First-principles data

According to rSCAN, the (110) surface of fcc Ag (slab thickness = 8.5 Å) (remark: doubtful) has an average DOS within approximately ±0.2 eV of the Fermi level of 0.308 states/eV per atom.